First-principles data

Task: estimate the PBE0-1/3 result for fcc Rn.
Answer: calculated energy gap 7.35 eV

Task: estimate the GW (G0W0 from r2SCAN) result for InKP$_{2}$S$_{7}$ (C2) (at p = 2 GPa).
Answer: calculated energy gap 3.62 eV

Task: estimate the r²SCAN result for BFeY (P4/nmm) (remark: doubtful: it relaxed to a cell whose proportions differ from the given one's by over 8%).
Answer: calculated energy gap 0.00 eV

Task: estimate the CAM-B3LYP result for stibnite antimony(III) sulfide (Pnma) (+1.5% [001]/[010] shear strain).
Answer: calculated energy gap 4.40 eV
In the lab, unstrained Sb2S3 (Pnma) shows a band gap of 1.7 eV (0 K).

Task: estimate the OFR2 result for metallic rhodium ((110)-plane biaxial strain: -1%).
Answer: calculated energy gap 0.00 eV
In the lab, unstrained Rh (Fm-3m) shows a band gap of 0 eV (a metal, no gap).

Task: estimate the r2SCAN+D3(BJ)-ATM result for W3VS6Se2 (P3m1) (at 2 GPa).
Answer: calculated energy gap 0.00 eV

Task: estimate the HSE06 result for BGaP$_{2}$ (R3m) (lattice fixed to that of GaBAs$_{2}$).
Answer: calculated energy gap 1.58 eV

Q: What does PBEsol give for Ba2Cr4As4N (Pmmm) (spins alternating (100) planes)?
A: The calculated energy gap is 0.00 eV.

Task: estimate the SOGGA result for Ga$_{2}$Ir$_{2}$MgNiZr$_{3}$ (Amm2).
Answer: calculated energy gap 0.00 eV

Q: What does r²SCAN give for ClF$_{3}$PdTl$_{2}$ (Amm2)?
A: The calculated energy gap is 1.56 eV.

Task: estimate the MS-B86bl result for NbTlZn$_{2}$ (P4/mmm).
Answer: calculated energy gap 0.00 eV

Q: What does B3PW91 give for In2GaAlN4 (Amm2) (-1% uniaxial strain along [100])?
A: The calculated energy gap is 2.17 eV.

Task: estimate the HSE06 result for NiPtTe$_{10}$ (C2/m) ((001)-plane biaxial strain: +2%).
Answer: calculated energy gap 0.00 eV

Q: What does r²SCAN give for V4Ta5 (I4/mmm) (on the lattice of V4W5)?
A: The calculated energy gap is 0.00 eV.

Task: estimate the HSE06 result for CrN$_{4}$Ta$_{4}$W$_{3}$ (I4mm) ((001)-plane biaxial strain: -1.5%).
Answer: calculated energy gap 0.00 eV

Task: estimate the HSE06 result for Cu3AgGa2Al2Te8 (C2) (+1.6% biaxial strain in the (001) plane).
Answer: calculated energy gap 0.82 eV

Task: estimate the HSE06 result for IPSr$_{2}$ (R-3m).
Answer: calculated energy gap 2.37 eV

Task: estimate the r²SCAN result for Ag$_{2}$F$_{8}$Mg (I422) (lattice fixed to that of MgCu$_{2}$F$_{8}$) (remark: doubtful: two programs disagree under PBEsol).
Answer: calculated energy gap 1.30 eV

Task: estimate the PBEsol+U result for F$_{4}$K$_{2}$O$_{2}$Os (C2/m).
Answer: calculated energy gap 1.18 eV

Q: What does r²SCAN give for γ''-NbNi$_{3}$ (I4/mmm) (uniaxial strain ε = -2% along [001])?
A: The calculated energy gap is 0.00 eV.

Task: estimate the GW (G0W0 from PBEsol) result for F$_{8}$NbSc (Amm2).
Answer: calculated energy gap 8.18 eV

Task: estimate the HSE06 result for bismuth orthoniobate (Cmc2$_{1}$).
Answer: calculated energy gap 3.72 eV
When BiNbO4 (phase not stated) is measured, the band gap is 2.6 eV.

Q: What does HSEsol give for GeSi$_{3}$Ti$_{3}$Zr (Pm)?
A: The calculated energy gap is 0.00 eV.

Q: What does rev-vdW-DF2 give for I$_{3}$TlZn (C2/m)?
A: The calculated energy gap is 2.64 eV.

Q: What does CAM-B3LYP give for PbCdSe2 (P3m1)?
A: The calculated energy gap is 3.69 eV.

Task: estimate the rev-vdW-DF2 result for Br$_{4}$CdGe (C2/m).
Answer: calculated energy gap 2.24 eV

Task: estimate the PBEsol result for AsIn$_{3}$Se$_{4}$Zn (P1) (P1 site ordering, fraction of unlike pairs = 44%).
Answer: calculated energy gap 0.68 eV

Task: estimate the rev-vdW-DF2 result for Bi$_{2}$SSb$_{2}$Te$_{5}$ (R3m) (uniaxial strain ε = +1% along [11-20]).
Answer: calculated energy gap 0.26 eV

Task: estimate the HSE06 result for CoMnPd$_{2}$Pt$_{8}$ (I4mm).
Answer: calculated energy gap 0.00 eV

Task: estimate the HSE06 result for B$_{5}$CSi$_{4}$Ti$_{10}$ (Pm) (uniaxial strain ε = +0.5% along [100]).
Answer: calculated energy gap 0.00 eV

Q: What does r2SCAN+rVV10 give for HfPd (P4/nmm) ((110)-plane biaxial strain: -1.5%)?
A: The calculated energy gap is 0.00 eV.

Q: What does LDA give for C$_{2}$Sc$_{2}$Ta (C2/c)?
A: The calculated energy gap is 0.00 eV.